First-principles data

We ran DFT (r2SCAN) on tetragonal KMo₈O₃₂Pb₇ (space group #82) and found that its heat of formation is -2.0 eV atom⁻¹. We ran DFT (r2SCAN) on trigonal La₂NaZr₃ (space group #164) and found that its heat of formation is 0.2 eV atom⁻¹. We ran r²SCAN+U on orthorhombic AgFeO₃ (space group #62) and found that its heat of formation is -0.9 eV atom⁻¹. When orthorhombic CdFIn₃O₅ (space group #24) is calculated with r²SCAN+rVV10, the heat of formation is -1.9 eV atom⁻¹. We ran DFT (r2SCAN) on rhombohedral B₂V (space group #166) and found that its heat of formation is -0.7 eV atom⁻¹. When B2V (P6/mmm) is measured, the formation enthalpy is -203.67 kJ/mol (298 K). When orthorhombic BiNiSe (space group #31) is calculated with r²SCAN+rVV10, the heat of formation is -0.3 eV atom⁻¹. We ran DFT (r2SCAN) on MnB2 (space group Pnma) and found that its heat of formation is -0.2 eV atom⁻¹. As measured, MnB2 (P6/mmm) has a formation enthalpy of -94.14 kJ/mol (298 K). When trigonal Mo₂S₁₆Se₂W (space group #149) is calculated with HSE06+D3, the heat of formation is -0.3 eV atom⁻¹. When monoclinic Ag₆O₄₈Sc₅Se₁₂Tl (space group #12) is calculated with DFT (r2SCAN), the heat of formation is -1.2 eV atom⁻¹. We ran r²SCAN+rVV10 on AgHf2Te4 (space group Pm) and found that its heat of formation is -0.7 eV atom⁻¹. When monoclinic AsIr₂Ru₂Si₃ (space group #14) is calculated with DFT (r2SCAN), the heat of formation is -0.6 eV atom⁻¹. We ran DFT (r2SCAN) on rhombohedral Gd₂SeTe₂ (space group #166) and found that its heat of formation is -1.7 eV atom⁻¹.